First-principles data

Calculations on rhombohedral CsBrCl$_2$ in R$\bar{3}$m with HSE06 yield a Θ$_D$ (elastic) of 118.3 K. With PBEsol, we obtain for CaYPd2 in P4/mmm a Θ$_D$ (elastic) of 257.7 K. Calculations on orthorhombic ordered CaSe$_{0.25}$Te$_{0.75}$ in Cmmm with CAM-B3LYP yield a Θ$_D$ (elastic) of 274.9 K. With HSE06, we obtain for tetragonal Pd$_2$HfSr in P4/mmm a Θ$_D$ (elastic) of 225.8 K. Calculations on CaB2S4 in Cccm with PBEsol yield a Θ$_D$ (elastic) of 458.4 K. With r²SCAN, we obtain for orthorhombic FeNbTa in Imma a Θ$_D$ (elastic) of 330.4 K. Calculations on rhombohedral Zr$_2$C in R$\bar{3}$m with r²SCAN yield a Θ$_D$ (elastic) of 415.0 K. Calculations on tetragonal Mn$_2$Sr$_2$OS$_2$F$_2$ in I4/mmm with PBEsol yield a Θ$_D$ (elastic) of 381.1 K.